Computed values

[r2SCAN+U] CdMnO2 (P3m1): density = 5.59 g/cm³, energy above competing phases = 65 meV/atom
[GGA-PBE] CsCl-type CsI (Pm-3m): density = 4.24 g/cm³; vs experiment: density 4.51 g/cm³ (CsCl type)
[r2SCAN+rVV10] BaSiO2S (Pna21): density = 3.80 g/cm³, cohesive energy = 5.91 eV/atom
[r2SCAN+rVV10] Cs2CrCl4 (Cmce): density = 3.53 g/cm³, energy above competing phases = -14 meV/atom, cohesive energy = 3.54 eV/atom
[r2SCAN+rVV10] Cs2PdF4 (P42/mnm): density = 4.58 g/cm³, cohesive energy = 3.75 eV/atom
[r2SCAN+rVV10] CaHf3O6F2 (P2/c): density = 8.27 g/cm³, cohesive energy = 7.29 eV/atom
[r2SCAN+rVV10] RaZrS3 (Cmc21): density = 5.25 g/cm³, energy above competing phases = 52 meV/atom, cohesive energy = 5.46 eV/atom
[r²SCAN] Al3O2 (R-3m), no spin: density = 3.13 g/cm³, cohesive energy = 5.30 eV/atom, states at Fermi level = 0.112 per eV per atom
[r2SCAN+U] Ca2AlCrO5 (Ima2): density = 3.75 g/cm³
[GGA-PBE] Co2MnO5 (C2/c): density = 5.77 g/cm³, energy above competing phases = 51 meV/atom, cohesive energy = 4.92 eV/atom, states at Fermi level = 0.20 per eV per atom
[r2SCAN+rVV10] KAg3TiS4 (P-43m): density = 3.90 g/cm³, energy above competing phases = 9 meV/atom, cohesive energy = 3.92 eV/atom
[GGA-PBE] BiRhS (P213): density = 9.53 g/cm³, energy above competing phases = -35 meV/atom, cohesive energy = 4.17 eV/atom; vs experiment: density 9.88 g/cm³ (pyrite-type derivative, 298 K, X-ray density)
[r²SCAN] ThMnNiSi2 (P42/mmc): density = 8.02 g/cm³, energy above competing phases = 40 meV/atom, cohesive energy = 5.34 eV/atom, states at Fermi level = 0.52 per eV per atom
[GGA-PBE] Os5ZnB4 (P-6m2): density = 15.60 g/cm³, states at Fermi level = 0.38 per eV per atom
[vdW-DF-cx] KSnN (P63mc): density = 4.68 g/cm³
[r²SCAN] ordered K0.2Li0.8Br (I-4): density = 2.72 g/cm³, energy above competing phases = 41 meV/atom, cohesive energy = 3.13 eV/atom